First-principles data

When PtRuTa$_{2}$ [Cmmm] (+1.6% axial strain in the [001] direction) is calculated with r²SCAN, the DOS near E$_{F}$ (about ±0.2 eV) is 0.508 states/eV per atom, the strain-induced change in total energy is 2.508 meV/atom and the σ (uniaxial, tension positive) is 3.269 GPa.

We ran SCAN on B2 RuTi (+0.75% axial strain in the [111] direction) and found that its DOS near E$_{F}$ (about ±0.2 eV) is 0.210 states/eV per atom, its average Fermi velocity is 7.638 10⁵ m/s, its strain-induced change in total energy is 0.848 meV/atom and its σ (uniaxial, tension positive) is 2.038 GPa.

We ran LDA on ordered Hf$_{0.5}$Zr$_{0.5}$I$_{2}$Cl [C2] (-2% biaxial strain parallel to (001)) (remark: doubtful) and found that its DOS near E$_{F}$ (about ±0.2 eV) is 0.474 states/eV per atom.

We ran PBEsol on CoFe$_{3}$Ir$_{4}$ [I4/mmm] (remark: doubtful) and found that its enthalpy of formation is -0.02 eV per atom.

When CuInTe2 (I-42d) is measured, the Young's modulus is 64 GPa (chalcopyrite, ultrasound). We ran r²SCAN on chalcopyrite CuInTe$_{2}$ and found that its VRH shear modulus G is 21.88 GPa, its E$_{VRH}$ is 57.15 GPa, its elastic constant C$_{11}$ is 67.50 GPa, its elastic constant C$_{12}$ is 40.47 GPa and its elastic constant C$_{13}$ is 39.75 GPa.

We ran PBEsol on Ba$_{2}$Lu$_{2}$S$_{5}$ [Ima2] and found that its enthalpy of formation is -2.06 eV per atom.

When TiMo5 [Cmmm] is calculated with r²SCAN, the bulk modulus B is 245 GPa.

When NOZr$_{3}$ [R-3] is calculated with MS-B86bl, the DOS near E$_{F}$ (about ±0.2 eV) is 0.475 states/eV per atom.